fluorine-terminated m-ZrO₂(-111) with a F surface density of 18.0 nm⁻², ligand transfer F* + BBr3 → Br* + BFBr2, which hands Br to a top Zr atom (originally bonded to 5 F and 3 O), periodic surface cell, 1.33 nm² in area by r2SCAN+rVV10 (remark: the starting site has a lower form; the surface is metastable, as it has a lower form) → r(Br–Zr) for the newly formed bond, product 2.53 Å